Relaxed structures from a DFT study of Sr on Al's site in Ga3AlP4 (P-43m)

They can include metastable forms and reference structures, such as a clean host or a free molecule. Learned potentials proposed many of the starting structures, and made any amorphous part.

A periodic cell (Al5Ga18P24Sr, charge +1, net moment 2 μB), relaxed in HSE06:
48
Lattice="-5.4595 -5.4595 5.4595 -5.4595 5.4595 5.4595 -5.4595 0 -10.9189" pbc="T T T"
P -9.584 -1.406 -6.773
P -6.833 1.311 -6.834
P -9.533 4.037 -6.831
Ga -8.055 -2.674 -5.495
Al -5.435 0.001 -5.493
Ga -8.203 2.698 -5.482
Sr -10.995 -4.902 -5.378
Al -10.92 -0.007 -5.44
P -12.255 -1.408 -4.11
P -6.754 -1.327 -4.073
P -9.548 1.34 -4.091
P -12.345 3.961 -4.01
P -9.109 -3.733 -3.657
Ga -2.813 -0.117 -2.822
Ga -13.642 -0.088 -2.698
Ga -8.18 0.001 -2.736
Ga -10.928 2.668 -2.712
Ga -5.462 2.711 -2.732
Ga -10.946 -2.661 -2.597
P -6.818 1.357 -1.377
P -6.791 -4.086 -1.316
P -4.084 -1.403 -1.333
P -9.534 -1.308 -1.301
P -12.266 1.293 -1.339
P -9.558 4.043 -1.348
Ga -8.178 -2.722 0.008
Al -5.443 0.015 -0.041
Ga -8.182 2.69 0.007
Al -10.916 0.005 0.074
P -9.57 -4.09 1.327
P -6.819 -1.315 1.323
P -12.277 -1.411 1.359
P -4.086 1.309 1.369
P -9.539 1.358 1.396
P -6.808 4.036 1.367
Ga -5.398 -2.672 2.619
Ga -2.744 -0.095 2.741
Ga -8.172 0.003 2.749
Ga -10.896 2.717 2.748
Ga -13.548 -0.117 2.836
Ga -5.422 2.697 2.754
P -7.247 -3.725 3.654
P -9.612 -1.318 4.082
P -6.808 1.342 4.108
Ga -8.313 -2.658 5.496
Al -10.943 -0.007 5.508
Ga -8.181 2.671 5.491
P -9.541 1.294 6.845

A periodic cell (Al5Ga18P24Sr, net moment 1 μB), relaxed in HSE06:
48
Lattice="-5.4595 -5.4595 5.4595 -5.4595 5.4595 5.4595 -5.4595 0 -10.9189" pbc="T T T"
P -6.814 1.29 -6.845
Ga -8.127 -2.599 -5.473
Al -5.414 0.017 -5.469
Ga -8.174 2.626 -5.475
P -6.782 -1.286 -4.077
P -9.605 1.364 -4.085
P -9.192 -3.631 -3.632
Ga -5.472 -2.718 -2.72
Ga -8.229 0.019 -2.726
Ga -2.75 0.025 -2.735
Ga -11.024 2.703 -2.72
Ga -5.499 2.732 -2.735
Ga -11.023 -2.612 -2.622
P -4.096 -1.38 -1.386
P -6.852 1.369 -1.378
P -9.594 4.058 -1.37
P -6.801 -4.066 -1.295
P -9.591 -1.284 -1.293
P -12.348 1.321 -1.32
Al -5.476 -0.025 -0.069
Ga -8.215 -2.696 0.018
Ga -8.219 2.716 -0.005
Al -10.963 0.032 0.066
Sr -15.81 0.074 0.056
P -6.844 -1.316 1.333
P -4.112 1.296 1.277
P -9.574 -4.068 1.356
P -12.349 -1.366 1.358
P -9.583 1.378 1.385
P -6.871 4.086 1.351
Ga -5.539 2.611 2.611
Ga -5.54 -2.714 2.706
Ga -8.223 -0.007 2.732
Ga -2.76 -0.049 2.683
Ga -13.599 -0.018 2.852
P -3.856 3.728 3.737
P -6.898 -4.043 4.033
P -4.131 -1.367 4.078
P -9.612 -1.346 4.084
P -6.861 1.349 4.09
Ga -8.234 -2.737 5.403
Al -5.458 0.009 5.423
Al -10.933 -0.016 5.496
Ga -8.224 2.711 5.474
P -6.813 -1.367 6.746
P -9.601 1.354 6.836
P -6.895 4.021 6.846
Ga -8.169 -0.02 8.1

A periodic cell (Al5Ga18P24Sr, charge -1), relaxed in HSE06 with forces of up to 0.10 eV/Å left:
48
Lattice="-5.4595 -5.4595 5.4595 -5.4595 5.4595 5.4595 -5.4595 0 -10.9189" pbc="T T T"
P -6.784 1.307 -6.867
Al -5.419 0.005 -5.508
Ga -8.142 2.658 -5.494
Sr -10.926 -5.354 -5.436
Ga -8.122 -2.663 -5.44
P -6.757 -1.298 -4.099
P -9.558 1.364 -4.098
P -9.292 -3.833 -3.834
Ga -2.784 0.015 -2.798
Ga -10.898 -2.662 -2.669
Ga -5.461 -2.717 -2.721
Ga -13.611 -0.046 -2.746
Ga -8.196 0.001 -2.744
Ga -10.949 2.649 -2.671
P -4.073 -1.38 -1.377
P -6.829 1.381 -1.4
P -9.543 4.065 -1.381
P -6.79 -4.071 -1.305
P -9.563 -1.287 -1.304
P -12.294 1.3 -1.29
Al -5.454 0.01 -0.085
Ga -8.189 -2.694 -0.003
Ga -8.192 2.716 -0.003
Al -10.926 0.007 0.083
P -9.585 -4.07 1.304
P -6.816 -1.286 1.298
P -4.085 1.306 1.289
P -12.308 -1.381 1.374
P -9.551 1.379 1.396
P -6.84 4.062 1.375
Ga -10.92 -2.718 2.715
Ga -5.481 -2.663 2.663
Ga -8.182 0.001 2.738
Ga -2.776 -0.048 2.746
Ga -5.43 2.656 2.671
Ga -13.593 0.016 2.795
P -7.07 -3.848 3.836
P -3.931 3.883 3.924
P -4.131 -1.371 4.128
P -9.62 -1.301 4.093
P -6.822 1.364 4.094
Ga -8.252 -2.668 5.428
Al -10.959 -0.001 5.506
Al -5.462 0.004 5.46
Ga -8.243 2.654 5.484
P -6.794 -1.371 6.789
P -9.598 1.306 6.861
P -7.01 3.86 7.01

A periodic cell (Al5Ga18P24Sr, net moment 1 μB), relaxed in HSE06 with forces of up to 0.10 eV/Å left:
48
Lattice="-5.4595 -5.4595 5.4595 -5.4595 5.4595 5.4595 -5.4595 0 -10.9189" pbc="T T T"
P -6.814 1.297 -6.875
Ga -8.083 -2.612 -5.526
Al -5.417 0.022 -5.505
Ga -8.197 2.669 -5.532
Sr -10.675 -5.206 -5.186
P -6.759 -1.295 -4.095
P -9.575 1.363 -4.112
P -9.066 -3.599 -3.608
Ga -8.204 0.023 -2.754
Ga -2.761 -0.002 -2.778
Ga -5.476 2.727 -2.753
Ga -5.442 -2.718 -2.733
Ga -10.99 2.661 -2.724
Ga -10.985 -2.612 -2.632
P -4.091 -1.372 -1.381
P -6.838 1.37 -1.397
P -9.582 4.055 -1.393
P -6.785 -4.064 -1.317
P -9.555 -1.288 -1.312
P -12.319 1.291 -1.336
Al -5.467 -0.002 -0.064
Ga -8.193 -2.705 0.008
Ga -8.203 2.712 -0.019
Al -10.943 0.016 0.059
P -9.574 -4.078 1.323
P -12.319 -1.396 1.333
P -6.831 -1.313 1.316
P -4.104 1.315 1.299
P -6.855 4.064 1.347
P -9.564 1.369 1.369
Ga -5.518 -2.72 2.672
Ga -2.788 -0.065 2.702
Ga -8.199 -0.005 2.726
Ga -5.468 2.665 2.665
Ga -13.553 -0.063 2.83
P -6.968 -3.993 3.944
P -4.03 3.938 3.953
P -4.154 -1.383 4.098
P -9.612 -1.334 4.069
P -6.835 1.349 4.076
Ga -8.249 -2.722 5.393
Al -5.474 0.003 5.446
Ga -8.245 2.66 5.447
Al -10.943 -0.024 5.488
P -6.822 -1.381 6.763
P -9.6 1.318 6.832
P -6.981 3.916 6.91
Ga -8.205 -0.068 8.15

A periodic cell (Al5Ga18P24Sr, charge +3), relaxed in HSE06:
48
Lattice="-5.4595 -5.4595 5.4595 -5.4595 5.4595 5.4595 -5.4595 0 -10.9189" pbc="T T T"
P -9.57 -1.383 -6.793
P -6.809 1.285 -6.811
Sr -10.578 -5.127 -5.753
Ga -8.095 -2.649 -5.459
Al -5.418 -0.024 -5.441
Ga -8.16 2.632 -5.398
P -9.593 1.35 -4.068
P -12.27 4.09 -4.105
P -6.79 -1.316 -4.039
P -9.194 -3.745 -3.664
Ga -2.803 -0.107 -2.769
Ga -8.214 0.015 -2.724
Ga -10.977 2.732 -2.734
Ga -5.488 2.711 -2.706
Ga -10.991 -2.683 -2.621
P -6.849 1.357 -1.354
P -6.833 -4.058 -1.324
P -4.109 -1.404 -1.338
P -9.558 -1.309 -1.315
P -12.303 1.33 -1.339
P -9.582 4.041 -1.335
Ga -8.208 -2.704 0.011
Al -5.48 -0.016 -0.047
Ga -8.215 2.685 0.012
Al -10.948 0.007 0.054
P -4.1 1.282 1.35
P -9.58 -4.051 1.357
P -12.3 -1.389 1.378
P -6.875 -1.315 1.356
P -9.578 1.359 1.385
P -6.846 4.061 1.355
Ga -5.43 -2.652 2.655
Ga -2.712 -0.07 2.709
Ga -5.543 2.628 2.679
Ga -10.924 2.716 2.746
Ga -13.622 -0.111 2.825
Ga -8.222 0.014 2.761
P -7.219 -3.761 3.733
P -3.788 3.719 3.765
P -9.632 -1.321 4.083
P -6.855 1.343 4.124
Al -5.45 0.018 5.447
Ga -8.314 -2.688 5.5
Al -10.969 -0.005 5.489
Ga -8.172 2.738 5.509
P -6.791 -1.414 6.772
P -9.581 1.34 6.825
Ga -8.13 0.005 8.122

A periodic cell (Al5Ga18P24Sr, charge +1), relaxed in HSE06:
48
Lattice="-5.4595 -5.4595 5.4595 -5.4595 5.4595 5.4595 -5.4595 0 -10.9189" pbc="T T T"
P -6.828 1.296 -6.844
Ga -8.14 -2.583 -5.472
Al -5.42 0.024 -5.447
Ga -8.181 2.611 -5.449
P -6.797 -1.287 -4.063
P -9.623 1.363 -4.074
P -9.214 -3.623 -3.618
Ga -5.466 -2.709 -2.717
Ga -8.228 0.03 -2.718
Ga -2.733 0.034 -2.71
Ga -11.042 2.722 -2.725
Ga -5.504 2.73 -2.732
Ga -11.042 -2.608 -2.614
P -4.095 -1.369 -1.38
P -6.858 1.379 -1.369
P -9.616 4.065 -1.362
P -6.81 -4.054 -1.303
P -9.58 -1.287 -1.292
P -12.367 1.328 -1.32
Al -5.489 -0.026 -0.059
Ga -8.217 -2.699 0.033
Sr -15.625 0.021 0.04
Ga -8.233 2.719 -0.005
Al -10.973 0.034 0.058
P -6.849 -1.322 1.346
P -4.094 1.299 1.276
P -6.884 4.098 1.342
P -9.569 -4.069 1.374
P -12.364 -1.356 1.356
P -9.591 1.377 1.381
Ga -5.591 2.596 2.585
Ga -5.55 -2.722 2.719
Ga -2.749 -0.056 2.671
Ga -8.233 -0.008 2.727
Ga -13.614 -0.025 2.867
P -3.826 3.666 3.662
P -6.831 -4.094 4.08
P -9.605 -1.358 4.079
P -4.138 -1.361 4.077
P -6.876 1.346 4.093
Ga -8.215 -2.76 5.379
Al -5.466 0.019 5.422
Al -10.933 -0.027 5.481
Ga -8.215 2.735 5.475
P -6.827 -1.379 6.749
P -9.615 1.372 6.816
P -6.857 4.061 6.813
Ga -8.178 0.014 8.077

A periodic cell (Al5Ga18P24Sr, charge +1), relaxed in HSE06:
48
Lattice="-5.4595 -5.4595 5.4595 -5.4595 5.4595 5.4595 -5.4595 0 -10.9189" pbc="T T T"
P -6.822 1.293 -6.848
Ga -8.133 -2.575 -5.481
Al -5.421 0.023 -5.448
Ga -8.169 2.597 -5.437
P -6.793 -1.288 -4.061
P -9.626 1.36 -4.071
P -9.195 -3.617 -3.614
Ga -5.466 -2.709 -2.71
Ga -8.229 0.028 -2.716
Ga -2.743 0.034 -2.717
Ga -11.042 2.717 -2.72
Ga -5.503 2.729 -2.729
Ga -11.041 -2.601 -2.612
P -4.099 -1.363 -1.375
P -6.86 1.379 -1.37
P -9.615 4.064 -1.364
P -6.805 -4.057 -1.295
P -9.586 -1.289 -1.293
P -12.363 1.324 -1.311
Al -5.489 -0.018 -0.056
Ga -8.214 -2.695 0.03
Sr -15.686 0.023 0.026
Ga -8.234 2.718 -0.004
Al -10.965 0.033 0.065
P -6.847 -1.319 1.345
P -4.096 1.305 1.287
P -6.886 4.1 1.341
P -9.573 -4.062 1.367
P -12.362 -1.356 1.357
P -9.593 1.384 1.387
Ga -5.602 2.588 2.58
Ga -5.546 -2.717 2.714
Ga -2.749 -0.06 2.673
Ga -8.237 -0.01 2.725
Ga -13.603 -0.029 2.875
P -3.795 3.638 3.638
P -6.844 -4.083 4.063
P -9.606 -1.358 4.081
P -4.137 -1.358 4.075
P -6.883 1.345 4.093
Ga -8.219 -2.76 5.38
Al -5.468 0.016 5.421
Al -10.929 -0.022 5.486
Ga -8.219 2.735 5.473
P -6.828 -1.38 6.746
P -9.609 1.373 6.822
P -6.859 4.053 6.816
Ga -8.162 0.024 8.067

A periodic cell (Al5Ga18P24Sr, charge +2, net moment 3 μB), relaxed in HSE06:
48
Lattice="-5.4595 -5.4595 5.4595 -5.4595 5.4595 5.4595 -5.4595 0 -10.9189" pbc="T T T"
P -9.558 -1.372 -6.817
P -6.822 1.293 -6.826
Ga -8.099 -2.645 -5.487
Al -5.441 -0.018 -5.46
Ga -8.133 2.61 -5.372
P -9.588 1.336 -4.065
P -4.137 1.381 -4.109
P -12.276 4.068 -4.096
P -6.796 -1.327 -4.05
P -9.227 -3.768 -3.719
Ga -2.847 -0.085 -2.791
Ga -13.558 0.018 -2.802
Ga -5.472 -2.746 -2.704
Ga -8.211 0.003 -2.706
Ga -10.958 2.726 -2.729
Ga -5.484 2.724 -2.711
Ga -10.983 -2.663 -2.61
P -6.847 1.37 -1.367
P -6.819 -4.082 -1.303
P -4.116 -1.402 -1.335
P -9.568 -1.322 -1.302
P -12.284 1.336 -1.335
P -9.577 4.055 -1.343
Al -5.488 -0.005 -0.051
Ga -8.211 -2.724 0.016
Ga -8.215 2.695 0.013
Al -10.93 0.015 0.061
P -6.862 -1.317 1.339
P -4.113 1.294 1.343
P -12.294 -1.374 1.376
P -9.571 1.368 1.401
P -6.851 4.074 1.369
Ga -5.432 -2.639 2.646
Ga -2.718 -0.064 2.697
Ga -5.558 2.607 2.667
Ga -13.586 -0.081 2.849
Ga -8.221 0 2.752
P -7.208 -3.76 3.759
P -3.771 3.697 3.764
P -9.628 -1.322 4.105
P -6.863 1.336 4.128
Sr -5.167 -5.161 5.149
Al -5.445 0.003 5.44
Ga -8.321 -2.658 5.518
Al -10.955 0.004 5.508
Ga -8.188 2.73 5.507
P -6.783 -1.395 6.78
P -9.571 1.34 6.851

A periodic cell (Al5Ga18P24Sr, charge +2, net moment 1 μB), relaxed in DD-RSH-CAM:
48
Lattice="-5.4595 -5.4595 5.4595 -5.4595 5.4595 5.4595 -5.4595 0 -10.9189" pbc="T T T"
P -9.553 -1.367 -6.813
P -6.817 1.293 -6.827
Ga -8.087 -2.61 -5.463
Al -5.43 -0.002 -5.448
Ga -8.154 2.608 -5.389
P -9.608 1.346 -4.059
P -6.777 -1.303 -4.039
P -9.195 -3.701 -3.651
Ga -2.825 -0.079 -2.781
Ga -8.216 0.016 -2.706
Ga -11 2.732 -2.734
Ga -5.5 2.721 -2.714
Ga -10.991 -2.638 -2.593
P -6.848 1.362 -1.35
P -6.806 -4.073 -1.297
P -4.107 -1.4 -1.335
P -9.565 -1.298 -1.283
P -12.32 1.325 -1.321
P -9.605 4.054 -1.346
Sr -15.871 0.273 -0.236
Ga -8.206 -2.717 0.026
Al -5.484 -0.024 -0.047
Ga -8.223 2.704 0.006
Al -10.949 0.021 0.066
P -4.1 1.273 1.324
P -9.591 -4.069 1.357
P -12.322 -1.366 1.372
P -6.853 -1.329 1.357
P -9.576 1.363 1.39
P -6.849 4.077 1.354
Ga -5.563 2.59 2.632
Ga -5.423 -2.668 2.668
Ga -2.704 -0.072 2.684
Ga -8.22 -0.001 2.751
Ga -10.918 2.718 2.755
Ga -13.598 -0.073 2.867
P -3.776 3.669 3.713
P -7.114 -3.859 3.831
P -9.62 -1.337 4.092
P -6.855 1.336 4.122
Al -5.44 0.01 5.434
Ga -8.296 -2.692 5.49
Al -10.943 -0.01 5.495
Ga -8.17 2.737 5.499
P -6.773 -1.401 6.76
P -9.569 1.34 6.827
P -6.785 4.108 6.775
Ga -8.103 0.003 8.086

A periodic cell (Al5Ga18P24Sr, charge +1, net moment 2 μB), relaxed in DD-RSH-CAM with forces of up to 0.22 eV/Å left:
48
Lattice="-5.4595 -5.4595 5.4595 -5.4595 5.4595 5.4595 -5.4595 0 -10.9189" pbc="T T T"
P -9.588 -1.408 -6.766
P -6.83 1.3 -6.831
P -9.56 4.068 -6.805
Ga -8.052 -2.677 -5.498
Al -5.428 -0.001 -5.494
Ga -8.209 2.706 -5.496
Al -10.916 -0.002 -5.442
P -12.246 -1.406 -4.121
P -6.753 -1.319 -4.078
P -9.544 1.343 -4.099
P -12.342 3.958 -4.008
P -9.112 -3.732 -3.661
Ga -2.808 -0.119 -2.82
Ga -13.643 -0.101 -2.695
Ga -8.182 0.002 -2.736
Ga -10.922 2.664 -2.71
Ga -5.457 2.712 -2.734
Ga -10.946 -2.661 -2.595
P -6.815 1.358 -1.377
P -4.084 -1.405 -1.333
P -9.537 -1.304 -1.296
P -12.263 1.282 -1.341
P -9.556 4.043 -1.347
Ga -8.175 -2.72 0.008
Al -5.443 0.014 -0.048
Ga -8.182 2.688 0.009
Al -10.919 0.003 0.077
P -9.567 -4.093 1.325
P -6.813 -1.308 1.321
P -12.277 -1.416 1.353
P -4.092 1.301 1.363
P -9.545 1.355 1.397
P -6.803 4.033 1.368
Ga -5.393 -2.674 2.616
Ga -2.749 -0.098 2.743
Ga -8.169 0.004 2.75
Ga -10.902 2.718 2.746
Ga -13.55 -0.118 2.829
Ga -5.411 2.704 2.76
P -7.245 -3.719 3.652
P -9.617 -1.309 4.084
P -6.802 1.345 4.109
P -12.25 1.369 4.145
Ga -8.317 -2.656 5.495
Al -10.946 -0.008 5.511
Ga -8.182 2.668 5.492
Sr -5.552 -4.897 5.552
P -9.539 1.282 6.844

A periodic cell (Al5Ga18P24Sr, charge +1), relaxed in DD-RSH-CAM:
48
Lattice="-5.4595 -5.4595 5.4595 -5.4595 5.4595 5.4595 -5.4595 0 -10.9189" pbc="T T T"
P -9.581 -1.411 -6.771
P -6.84 1.305 -6.827
P -9.554 4.056 -6.813
Ga -8.056 -2.683 -5.487
Al -5.44 -0.003 -5.497
Ga -8.215 2.7 -5.485
Sr -10.966 -4.806 -5.399
Al -10.917 -0.013 -5.442
P -12.251 -1.415 -4.116
P -6.752 -1.327 -4.071
P -9.554 1.335 -4.093
P -12.303 4.007 -4.052
P -9.105 -3.746 -3.639
Ga -2.825 -0.124 -2.836
Ga -13.641 -0.101 -2.697
Ga -8.183 0 -2.736
Ga -10.938 2.677 -2.726
Ga -5.463 2.708 -2.735
Ga -10.952 -2.668 -2.592
P -6.814 1.351 -1.372
P -4.085 -1.402 -1.328
P -9.542 -1.305 -1.299
P -12.267 1.292 -1.344
P -9.565 4.04 -1.345
Ga -8.18 -2.722 0.006
Al -5.443 0.01 -0.038
Ga -8.182 2.688 0.007
Al -10.922 0.007 0.072
P -9.584 -4.091 1.31
P -6.82 -1.316 1.327
P -12.278 -1.41 1.352
P -4.096 1.302 1.374
P -9.543 1.353 1.392
P -6.802 4.038 1.363
Ga -5.4 -2.681 2.623
Ga -2.735 -0.106 2.732
Ga -13.54 -0.127 2.849
Ga -8.174 0.002 2.755
Ga -10.895 2.713 2.751
Ga -5.422 2.698 2.762
P -7.256 -3.742 3.65
P -9.617 -1.32 4.087
P -6.806 1.336 4.115
P -12.24 1.37 4.158
Ga -8.317 -2.67 5.498
Al -10.935 -0.005 5.514
Ga -8.166 2.682 5.499
P -9.532 1.294 6.845

A periodic cell (Al5Ga18P24Sr, net moment 1 μB), relaxed in DD-RSH-CAM:
48
Lattice="-5.4595 -5.4595 5.4595 -5.4595 5.4595 5.4595 -5.4595 0 -10.9189" pbc="T T T"
P -6.812 1.284 -6.842
Ga -8.128 -2.594 -5.471
Al -5.411 0.019 -5.467
Ga -8.173 2.621 -5.472
P -6.778 -1.279 -4.08
P -9.612 1.361 -4.086
P -9.191 -3.628 -3.628
Ga -5.476 -2.718 -2.719
Ga -8.232 0.017 -2.726
Ga -2.749 0.026 -2.732
Ga -11.029 2.704 -2.72
Ga -5.503 2.733 -2.736
Ga -11.027 -2.611 -2.62
P -4.099 -1.378 -1.385
P -6.851 1.365 -1.375
P -9.6 4.059 -1.369
P -6.797 -4.071 -1.288
P -9.598 -1.28 -1.288
P -12.351 1.319 -1.315
Al -5.477 -0.027 -0.07
Ga -8.216 -2.695 0.016
Ga -8.221 2.715 -0.006
Al -10.966 0.036 0.068
Sr -15.784 0.072 0.054
P -6.842 -1.313 1.331
P -4.116 1.293 1.273
P -6.871 4.091 1.347
P -9.574 -4.068 1.355
P -12.351 -1.361 1.354
P -9.588 1.377 1.385
Ga -5.548 2.608 2.606
Ga -5.542 -2.715 2.708
Ga -8.225 -0.008 2.733
Ga -2.759 -0.049 2.679
Ga -13.6 -0.018 2.855
P -3.853 3.719 3.728
P -6.887 -4.054 4.045
P -4.132 -1.363 4.077
P -9.616 -1.346 4.087
P -6.862 1.345 4.095
Ga -8.233 -2.739 5.402
Al -5.457 0.009 5.421
Al -10.93 -0.016 5.498
Ga -8.224 2.714 5.475
P -6.81 -1.366 6.74
P -9.604 1.355 6.836
P -6.884 4.031 6.835
Ga -8.166 -0.018 8.096

A periodic cell (Al5Ga18P24Sr, charge -1), relaxed in DD-RSH-CAM:
48
Lattice="-5.4595 -5.4595 5.4595 -5.4595 5.4595 5.4595 -5.4595 0 -10.9189" pbc="T T T"
P -6.782 1.303 -6.869
Al -5.418 0.004 -5.511
Ga -8.139 2.655 -5.495
Sr -10.928 -5.352 -5.436
Ga -8.12 -2.659 -5.441
P -6.751 -1.293 -4.101
P -9.56 1.363 -4.101
P -9.29 -3.831 -3.833
Ga -2.787 0.015 -2.8
Ga -10.897 -2.659 -2.666
Ga -5.461 -2.718 -2.72
Ga -13.608 -0.048 -2.746
Ga -8.197 0 -2.745
Ga -10.949 2.645 -2.669
P -4.073 -1.379 -1.376
P -6.828 1.379 -1.4
P -9.544 4.065 -1.381
P -6.787 -4.074 -1.3
P -9.566 -1.281 -1.299
P -12.293 1.296 -1.285
Al -5.452 0.011 -0.089
Ga -8.189 -2.693 -0.003
Ga -8.192 2.715 -0.004
Al -10.928 0.008 0.087
P -9.588 -4.072 1.298
P -6.813 -1.28 1.292
P -4.085 1.302 1.284
P -12.309 -1.38 1.372
P -9.552 1.377 1.396
P -6.839 4.063 1.375
Ga -10.92 -2.718 2.714
Ga -5.48 -2.66 2.66
Ga -8.181 0 2.739
Ga -2.779 -0.049 2.746
Ga -5.43 2.654 2.669
Ga -13.59 0.016 2.797
P -7.071 -3.845 3.833
P -3.933 3.883 3.926
P -4.135 -1.37 4.132
P -9.625 -1.297 4.095
P -6.819 1.363 4.097
Ga -8.254 -2.664 5.429
Al -10.96 -0.002 5.509
Al -5.462 0.005 5.46
Ga -8.246 2.65 5.484
P -6.79 -1.37 6.786
P -9.6 1.301 6.862
P -7.01 3.858 7.01

A periodic cell (Al5Ga18P24Sr, net moment 1 μB), relaxed in DD-RSH-CAM:
48
Lattice="-5.4595 -5.4595 5.4595 -5.4595 5.4595 5.4595 -5.4595 0 -10.9189" pbc="T T T"
P -6.812 1.292 -6.878
Ga -8.08 -2.609 -5.526
Al -5.415 0.023 -5.509
Ga -8.196 2.666 -5.535
Sr -10.668 -5.199 -5.177
P -6.752 -1.288 -4.099
P -9.578 1.362 -4.115
P -9.058 -3.591 -3.601
Ga -8.205 0.021 -2.756
Ga -2.762 -0.003 -2.779
Ga -5.476 2.727 -2.754
Ga -5.444 -2.718 -2.733
Ga -10.992 2.658 -2.723
Ga -10.984 -2.609 -2.629
P -4.093 -1.371 -1.38
P -6.836 1.368 -1.397
P -9.586 4.056 -1.395
P -6.78 -4.066 -1.311
P -9.558 -1.281 -1.305
P -12.32 1.285 -1.333
Al -5.467 -0.001 -0.067
Ga -8.193 -2.703 0.007
Ga -8.205 2.711 -0.021
Al -10.946 0.017 0.063
P -9.576 -4.08 1.319
P -12.321 -1.395 1.33
P -6.828 -1.308 1.312
P -4.105 1.312 1.294
P -6.854 4.065 1.345
P -9.566 1.367 1.368
Ga -5.519 -2.719 2.67
Ga -2.792 -0.068 2.702
Ga -8.199 -0.006 2.727
Ga -5.47 2.663 2.662
Ga -13.551 -0.062 2.832
P -6.964 -3.998 3.947
P -4.035 3.94 3.956
P -4.159 -1.383 4.102
P -9.617 -1.33 4.071
P -6.832 1.347 4.08
Ga -8.249 -2.721 5.391
Al -5.474 0.003 5.447
Ga -8.248 2.658 5.447
Al -10.944 -0.026 5.491
P -6.819 -1.381 6.758
P -9.603 1.314 6.832
P -6.979 3.917 6.906
Ga -8.204 -0.071 8.149

A periodic cell (Al5Ga18P24Sr, charge +3), relaxed in DD-RSH-CAM:
48
Lattice="-5.4595 -5.4595 5.4595 -5.4595 5.4595 5.4595 -5.4595 0 -10.9189" pbc="T T T"
P -9.571 -1.382 -6.791
P -6.808 1.277 -6.806
Sr -10.566 -5.115 -5.764
Ga -8.092 -2.645 -5.459
Al -5.416 -0.024 -5.439
Ga -8.161 2.629 -5.394
P -9.6 1.346 -4.069
P -12.255 4.104 -4.119
P -6.785 -1.31 -4.039
P -9.194 -3.744 -3.662
Ga -2.805 -0.112 -2.769
Ga -8.217 0.015 -2.723
Ga -10.981 2.734 -2.736
Ga -5.488 2.711 -2.707
Ga -10.996 -2.683 -2.617
P -6.846 1.354 -1.351
P -6.833 -4.063 -1.32
P -4.113 -1.404 -1.332
P -9.563 -1.305 -1.311
P -12.303 1.328 -1.337
P -9.588 4.041 -1.331
Ga -8.208 -2.703 0.01
Al -5.481 -0.015 -0.049
Ga -8.215 2.684 0.012
Al -10.95 0.008 0.054
P -4.105 1.275 1.349
P -9.58 -4.054 1.355
P -12.298 -1.386 1.373
P -6.873 -1.308 1.353
P -9.582 1.356 1.383
P -6.843 4.064 1.352
Ga -5.429 -2.649 2.652
Ga -2.71 -0.074 2.707
Ga -5.548 2.624 2.679
Ga -10.926 2.714 2.748
Ga -13.622 -0.115 2.827
Ga -8.223 0.014 2.764
P -7.22 -3.76 3.732
P -3.787 3.717 3.762
P -9.638 -1.318 4.087
P -6.854 1.339 4.132
Al -5.448 0.017 5.446
Ga -8.318 -2.688 5.503
Al -10.97 -0.004 5.49
Ga -8.17 2.741 5.513
P -6.785 -1.415 6.764
P -9.583 1.338 6.823
Ga -8.125 0.005 8.117

A periodic cell (Al5Ga18P24Sr, charge +1), relaxed in DD-RSH-CAM:
48
Lattice="-5.4595 -5.4595 5.4595 -5.4595 5.4595 5.4595 -5.4595 0 -10.9189" pbc="T T T"
P -6.825 1.287 -6.841
Ga -8.139 -2.578 -5.473
Al -5.417 0.025 -5.445
Ga -8.182 2.605 -5.448
P -6.793 -1.28 -4.065
P -9.631 1.36 -4.074
P -9.21 -3.618 -3.612
Ga -5.468 -2.709 -2.717
Ga -8.231 0.031 -2.717
Ga -2.73 0.036 -2.706
Ga -11.05 2.723 -2.725
Ga -5.507 2.731 -2.735
Ga -11.049 -2.605 -2.611
P -4.098 -1.366 -1.378
P -6.855 1.376 -1.366
P -9.624 4.065 -1.361
P -6.806 -4.057 -1.297
P -9.586 -1.283 -1.287
P -12.371 1.324 -1.316
Al -5.489 -0.027 -0.06
Ga -8.217 -2.698 0.033
Sr -15.601 0.02 0.041
Ga -8.235 2.718 -0.006
Al -10.977 0.036 0.059
P -6.846 -1.318 1.345
P -4.098 1.296 1.271
P -6.884 4.104 1.338
P -9.569 -4.071 1.374
P -12.367 -1.352 1.351
P -9.596 1.374 1.379
Ga -5.598 2.593 2.581
Ga -5.553 -2.724 2.722
Ga -2.747 -0.058 2.666
Ga -8.235 -0.008 2.728
Ga -13.614 -0.027 2.872
P -3.825 3.66 3.657
P -6.818 -4.107 4.094
P -9.608 -1.358 4.082
P -4.14 -1.358 4.075
P -6.876 1.343 4.099
Ga -8.214 -2.763 5.377
Al -5.464 0.019 5.419
Al -10.931 -0.028 5.481
Ga -8.214 2.739 5.476
P -6.823 -1.377 6.74
P -9.619 1.372 6.813
P -6.844 4.073 6.798
Ga -8.177 0.015 8.071

A periodic cell (Al5Ga18P24Sr, charge +2, net moment 3 μB), relaxed in DD-RSH-CAM with forces of up to 0.12 eV/Å left:
48
Lattice="-5.4595 -5.4595 5.4595 -5.4595 5.4595 5.4595 -5.4595 0 -10.9189" pbc="T T T"
P -9.558 -1.372 -6.816
P -6.82 1.29 -6.824
Ga -8.097 -2.643 -5.488
Al -5.438 -0.016 -5.46
Ga -8.132 2.609 -5.369
P -6.792 -1.321 -4.05
P -9.593 1.335 -4.066
P -4.138 1.382 -4.111
P -12.281 4.064 -4.091
P -9.23 -3.77 -3.725
Ga -2.847 -0.085 -2.789
Ga -13.551 0.019 -2.807
Ga -5.473 -2.746 -2.706
Ga -8.213 0.003 -2.707
Ga -10.956 2.723 -2.723
Ga -5.483 2.726 -2.711
Ga -10.985 -2.661 -2.609
P -6.846 1.369 -1.367
P -6.818 -4.083 -1.302
P -4.119 -1.4 -1.332
P -9.569 -1.319 -1.3
P -12.285 1.332 -1.331
P -9.579 4.057 -1.341
Al -5.49 -0.004 -0.054
Ga -8.21 -2.723 0.015
Ga -8.213 2.696 0.014
Al -10.93 0.014 0.062
P -6.861 -1.312 1.336
P -4.116 1.291 1.341
P -12.293 -1.372 1.374
P -9.572 1.365 1.399
P -6.848 4.079 1.367
Ga -5.432 -2.636 2.645
Ga -2.722 -0.058 2.701
Ga -5.562 2.608 2.667
Ga -13.587 -0.081 2.847
Ga -8.22 0 2.754
P -7.206 -3.76 3.762
P -3.764 3.694 3.756
P -9.631 -1.318 4.107
P -6.862 1.334 4.133
Al -5.442 0.004 5.438
Ga -8.323 -2.655 5.522
Al -10.955 0.006 5.508
Ga -8.193 2.727 5.504
P -6.775 -1.394 6.772
P -9.574 1.336 6.853
Sr -10.63 0.284 10.608
